Simulation summary

At the LAK level, Li2ZrTeO6 in R3, #146 shows a computed widest gap near the Fermi level of 3.869 eV and a computed gap between filled and empty levels of 3.869 eV. Measurements on it find a band gap of 4.06 eV. At the r2SCAN meta-GGA level, zinc-blende AlP in F-43m, #216 shows a computed widest gap near the Fermi level of 1.934 eV and a computed gap between filled and empty levels of 1.934 eV. As measured, AlP (F-43m) has a band gap of 2.52 eV (0 K, indirect). According to HSE06 hybrid DFT, a neutral silicon vacancy defect in LuScSi2O7 in C2, #5 (33-site supercell) has a computed widest gap near the Fermi level of 3.195 eV, a computed gap between filled and empty levels of 2.671 eV, a net spin moment of the cell of 4 μB and a largest spin moment on one atom of 0.905 μB. According to PBE+D3(BJ), Ti2N2ClBr in R3m has a computed widest gap near the Fermi level of 0.668 eV and a computed gap between filled and empty levels of 0.668 eV. At the HSE06@PBE level, a neutral H interstitial in rock-salt BaSe in Fm-3m (32-atom cell) shows a computed widest gap near the Fermi level of 1.231 eV, a computed gap between filled and empty levels of 1.112 eV, a net spin moment of the cell of 1 μB and a largest spin moment on one atom of 0.126 μB. As measured, undoped BaSe (NaCl structure, Fm-3m) has a band gap of 3.42 eV (2 K, indirect, X-Gamma). According to HSE06 hybrid DFT, Al2AsSb in P3m1 has a computed widest gap near the Fermi level of 1.176 eV and a computed gap between filled and empty levels of 1.176 eV. According to DFT (PBE), a neutral S-on-Ga antisite in a sheet of GaS (36-atom cell) has a computed widest gap near the Fermi level of 1.397 eV and a computed gap between filled and empty levels of 0.123 eV. At the DFT (PBEsol) level, a substitutional zinc impurity at the indium site (site 1 of 3) in In3Ga2AlN6 in P3m1, #156 (doped with 11.1% zinc) shows a computed widest gap near the Fermi level of 0.378 eV and a computed gap between filled and empty levels of 0.000 eV. According to DFT (PBEsol), a neutral Nb-on-Ta antisite in TaNbO5 in Pmm2 (28-atom cell) has a computed widest gap near the Fermi level of 1.748 eV and a computed gap between filled and empty levels of 1.748 eV. At the r2SCAN meta-GGA level, HfZrS3Se in P3m1 shows a computed widest gap near the Fermi level of 0.726 eV and a computed gap between filled and empty levels of 0.726 eV. According to rSCAN, Mg2BiVO6 in Pnma has a computed widest gap near the Fermi level of 3.576 eV and a computed gap between filled and empty levels of 3.576 eV. At the HSE06 hybrid DFT level, Ge3Si3N8 in Imm2, #44 shows a computed widest gap near the Fermi level of 3.323 eV and a computed gap between filled and empty levels of 3.323 eV.